{"compound": "H₄NF(101̄0)", "space_group": "P6₃mc, hexagonal", "system": "7.5 Å thick film", "method": "GGA-PBEsol", "E_vac − E_VBM [eV]": 6.53}
{"compound": "ordered MoSe₀.₅S₁.₅", "system": "2D sheet", "method": "GGA-PBE", "E_vac − E_VBM [eV]": 5.76}
{"compound": "CdI2-type HfSe₂", "system": "2D sheet, 1L nanosheet", "method": "r2SCAN+rVV10", "E_vac − E_VBM [eV]": 5.82}
{"compound": "AlGaNP(010)", "space_group": "Cm, monoclinic", "system": "5.2 Å thick film", "method": "GGA-PBEsol", "E_vac − E_VBM [eV]": 5.23}
{"compound": "theta-Al₂O₃(001)", "system": "21.9 Å thick film", "method": "PBE+D3(BJ)", "E_vac − E_VBM [eV]": 6.77}
{"compound": "CaSrGe(001)", "space_group": "Pnma, orthorhombic", "system": "9.2 Å thick film", "method": "GGA-PBE", "E_vac − E_VBM [eV]": 2.52}
{"compound": "Si(111)", "system": "film thickness: 15.7 Å, termination: H", "method": "r²SCAN", "E_vac − E_VBM [eV]": 4.89}
{"compound": "Ge4Te3Se", "system": "sheet", "method": "GGA-PBE", "E_vac − E_VBM [eV]": 4.29}
{"compound": "KLuS2", "space_group": "R-3m", "system": "(11-20) surface, 4.0 Å film", "method": "GGA-PBEsol", "E_vac − E_VBM [eV]": 5.29}
{"compound": "ZnCd₂Te₃(100)", "space_group": "Imm2, orthorhombic", "system": "4.5 Å thick film", "method": "HSE06@PBE", "E_vac − E_VBM [eV]": 5.85}
{"compound": "MgO(110)", "space_group": "F4̄3m, cubic", "system": "11.2 Å thick film", "method": "r2SCAN+rVV10", "E_vac − E_VBM [eV]": 5.79, "experiment": "MgO (Fm-3m): ionisation energy = 9.1 eV (UPS)"}
{"compound": "P", "system": "Sb substituting for P in a sheet, 12.5% Sb", "method": "r²SCAN", "remark": "doubtful", "E_vac − E_VBM [eV]": 6.20}